DFT results

According to r²SCAN+D4, Nb$_{3}$Te$_{2}$Br$_{4}$ in C2/m has a bulk modulus K of 29 GPa.
At the HSE06+D3 level, Ag$_{2}$SiTe$_{2}$Se in Cmc2$_{1}$ shows a magnetization M of 0.00 μB/atom.